Calculated properties

r²SCAN run on rhombohedral KRbSn₂O₃ [R3̄m, rhombohedral] (remark: doubtful: the cell and its end members may not have kept one structure) finished: ΔH_mix relative to Rb₂Sn₂O₃ (R3̄m) and K₂Sn₂O₃ (R3̄m) = 1.647 meV/atom